First-principles data

MgGeO$_{3}$ (magnesium metagermanate), (110) film, ca. 8 Å thick by PBEsol => electron affinity 4.26 eV
(001)-oriented TaZrO$_{4}$ surface (#14), film thickness 10.5 Å by PBEsol => electron affinity 3.67 eV
Ga2SnTe (I-42d), (110) surface, 10.9 Å film by HSE06 => electron affinity 3.75 eV
(010)-oriented Pb$_{3}$S$_{2}$Se surface (#15), film thickness 19.0 Å by HSE06 => electron affinity 3.98 eV
CuC$_{4}$N$_{2}$H$_{4}$Cl$_{2}$ (#12), sheet, 3-layer-thick film by LDA => electron affinity 5.36 eV
Cs$_{2}$UO$_{4}$ (caesium uranate) (#139), (100) facet, film thickness 6.5 Å by HSE06 => electron affinity 1.55 eV
CdHg3Se2Te2 (R3m), (11-20) surface, 11.2 Å film by r2SCAN => electron affinity 4.55 eV
(010)-oriented Pb$_{2}$SeTe surface (#12), film thickness 17.8 Å by PBEsol => electron affinity 4.10 eV
(110)-oriented Zn$_{3}$S$_{2}$Se surface (#36), film thickness 7.6 Å by HSE06 => electron affinity 3.19 eV
Ge5S2SeTe2 (Cm), (010) surface, 7.9 Å film by WC => electron affinity 4.36 eV
Bi2Sb2Ga2Te9 (C2/m), sheet, 1 layer by rVV10 => electron affinity 4.86 eV
(100)-oriented HfMg$_{2}$O$_{4}$ surface (#12), film thickness 10.6 Å by HSE06 => electron affinity 1.74 eV
(010)-oriented GaAuS$_{2}$ surface (#9), film thickness 12.6 Å by PBEsol => electron affinity 4.26 eV
(010)-oriented Tl$_{3}$AgTe$_{2}$ surface (#14), film thickness 11.1 Å by sX-LDA (remark: doubtful: differences from other cells or methods may come from unequal k-meshes, smearings or other settings) => electron affinity 3.90 eV
(11-20)-oriented CuLaS$_{2}$ surface (#156), film thickness 6.1 Å by PBEsol => electron affinity 2.80 eV
HfS (hafnium monosulfide) (#109), (100) facet, film thickness 11.8 Å by PBEsol => electron affinity 4.20 eV
(11-20)-oriented RuVBaO$_{6}$ surface (#149), film thickness 10.2 Å by r2SCAN (remark: not the ground state) => electron affinity 4.78 eV
MgZn2S2Te (Imm2), (100) surface, 4.0 Å film by PBEsol => electron affinity 3.30 eV
(110)-oriented Au$_{2}$Cs$_{3}$Br surface (#123), film thickness 5.9 Å by PBEsol => electron affinity 1.64 eV
Te2O3F2 (P-1), sheet, 2 layers by r²SCAN+D3(BJ) => electron affinity 3.54 eV
(110)-oriented LiC$_{2}$HO$_{2}$ surface (#2), film thickness 8.9 Å by mTASK => electron affinity 2.59 eV
(010)-oriented RuPSe surface (#14), film thickness 5.9 Å by HSE06 => electron affinity 4.55 eV
(11-20)-oriented HgGeSe surface (#156), film thickness 5.9 Å by PBEsol => electron affinity 3.90 eV
(11-20)-oriented GaRbPH surface (#156), film thickness 7.9 Å by r²SCAN+D3(BJ) => electron affinity 1.90 eV
(001)-oriented RbSbO$_{2}$ surface (#15), film thickness 9.3 Å by HSE12s+SOC => electron affinity 1.65 eV
RaTe (radium telluride), (110) film, ca. 13 Å thick, outermost radium exchanged for barium by PBEsol => electron affinity 2.71 eV
Re$_{2}$STe$_{3}$ (#2), sheet, 1L nanosheet by rVV10 => electron affinity 4.07 eV
(010)-oriented Ga$_{4}$N$_{2}$PAs surface (#8), film thickness 3.5 Å by PBEsol => electron affinity 3.25 eV
Cu$_{2}$O$_{3}$ (copper sesquioxide) (#43), (010) facet, film thickness 11.9 Å by r²SCAN+D3(BJ) => electron affinity 6.77 eV
Sr2TeBr2 (R-3m), sheet, 1 layer by optB88-vdW => electron affinity 3.14 eV
Ga$_{4}$In$_{2}$Te$_{5}$Se, neutral Ga on the In site (GaIn) (next to 1 Ga, 2 Se and 1 Te) in a sheet, 36-atom simulation cell by HSEsol (remark: doubtful) => electron affinity 3.52 eV
LiLa2NbO6 (P21/c), (010) surface, 5.8 Å film by HISS => electron affinity 1.35 eV